DFT results

diffusion of the substitutional W–Al-vacancy pair along the Σ3 (112)[1$\bar{1}$0] STGB of CsCl-type IrAl; RPBE (remark: not checked against measurements; may depend on the cell's width; not relaxed in its magnetic state); segregation energy referenced to the identical defect in bulk IrAl (negative values favor segregation) -0.68 eV